Calculated properties

r2SCAN+D3(BJ) run on VO4 [C2/c] finished: mean distance from the O site to its first shell of neighbours = 1.449 Å
DFT (LDA) run on Ti2SeS [Imm2], +1.5% biaxial strain in the (100) plane finished: volume = 15.3 Å³ per atom
PBE0@PBE run on Sn4S7Se [R3m], +0.75% uniaxial strain along [1-100] finished: calculated band gap = 2.44 eV
DFT (r2SCAN) run on double perovskite Ba2CaIrO6, +1.6% uniaxial strain along [001] (remark: not the ground state) finished: net moment = 0.00 μB per atom
PBE+U run on GdPd4B4 [P42/nmc] finished: volume = 12.5 Å³ per atom
GFN1-xTB (tight binding) run on WZ aluminum arsenide finished: lowest optical phonon at the zone centre (negative if imaginary) = 38.37 cm⁻¹
DFT (LDA) run on vanadium(III) oxychloride, two-dimensional (2D) nanosheet finished: work function = 5.35 eV
DFT (PBEsol) run on IrCo3GeSi3 [R3] (remark: doubtful) finished: shear modulus (Hill average) = 99.12 GPa, Young's modulus (Hill average) = 260.6 GPa, elastic constant C11 = 358.6 GPa, elastic constant C12 = 167.6 GPa, elastic constant C13 = 164.6 GPa, elastic constant C33 = 402.5 GPa
DFT (PBEsol) run on Y2CdSe4 [P3m1], at 1 GPa finished: lattice constant a = 4.629 Å, lattice constant c = 12.06 Å, density = 4.495 g/cm³, mean distance to the nearest neighbour = 2.622 Å, shortest distance from Se to its first shell of neighbours = 2.477 Å, longest distance from Se to its first shell of neighbours = 2.881 Å
DFT (PBE) run on Ga3Se2S, two-dimensional (2D) nanosheet (remark: doubtful) finished: electron affinity = 3.91 eV
DFT (PBEsol) run on TaVC2 [P4/mmm], on the lattice of TaNbC2 finished: bulk modulus = 220 GPa
DFT (PBE) run on lithium gallium selenide [R3m], +2.4% shear strain between [1-100] and [0001] finished: mean distance to the nearest neighbour = 2.410 Å, shortest distance from Ga to its first shell of neighbours = 2.317 Å, longest distance from Ga to its first shell of neighbours = 2.586 Å
SevenNet-l3i5 (machine-learned potential) run on CuFeCl4, two-dimensional (2D) nanosheet, +1% biaxial strain in its plane finished: energy relative to the unstrained cell = 0.879 meV/atom, mean in-plane stress, positive in tension = 0.373 N/m
DFT (r2SCAN) run on NaSnP [P63mc] finished: mean electron mass = 0.29 electron masses
RPBE run on GaSi2VO8 [I-4m2] finished: hole mass (harmonic mean over directions) = 1.881 m_e
DFT (r2SCAN) run on Au3In [P-6m2] (remark: doubtful: it includes the strain energy of another functional's geometry) finished: energy relative to the P-3m1 structure = 19.44 meV/atom